Calculated properties

DFT (r2SCAN) predicts that IrRh<sub>2</sub>Zr<sub>3</sub> in Cmmm has a width of the energy range where the principal components of Re ε differ in sign of 0.00 eV and an average interband dielectric loss factor ε″ over the 800–2500 nm band of 27. DFT (r2SCAN) gives Fe<sub>4</sub>ZrB<sub>2</sub> in P4<sub>2</sub>/mnm a bulk elastic modulus of 186 GPa.